DFT results

Rb₂ZnGeTe₄ (space group I4̄2m) | hybrid DFT (HSE06) | lowest zone-center optical phonon frequency (negative if imaginary): 43.27 cm^-1
InGa₃P₃As (space group R3m), (0001) biaxial strain, ε = -1.5% | hybrid DFT (HSE06) | lowest zone-center optical phonon frequency (negative if imaginary): 46.99 cm^-1